First-principles data

1. AlOF (space group Pmn21): r²SCAN net magnetic moment 0.0 μB/atom
2. Ag₃Sb (space group No. 194): GGA-PBEsol net magnetic moment 0.0 μB/atom
3. ScMnB4 (space group Cmmm): r²SCAN net magnetic moment 0.0 μB/atom
4. T′-lanthanum cuprate (space group No. 139): r²SCAN+U net magnetic moment 0.0 μB/atom
5. Mo₁₃C₁₀ (space group No. 71): r²SCAN net magnetic moment 0.0 μB/atom
6. SrPr₂Sc₂O₇ (space group No. 4): r²SCAN+rVV10 (remark: 4f moments left out) net magnetic moment 0.0 μB/atom
7. Mo₃C₂ (space group No. 167): r²SCAN net magnetic moment 0.0 μB/atom
8. Ta₃SnB (space group No. 63): r²SCAN net magnetic moment 0.0 μB/atom
9. Hf₂BP (space group No. 194): r²SCAN net magnetic moment 0.0 μB/atom
10. LiGeIrO₄ (space group No. 91): HSE net magnetic moment 0.0 μB/atom
11. CuZn2AlP8 (space group P21/c): r²SCAN+rVV10 net magnetic moment 0.0 μB/atom
12. Pd₃Se₄ (space group No. 227): r²SCAN net magnetic moment 0.0 μB/atom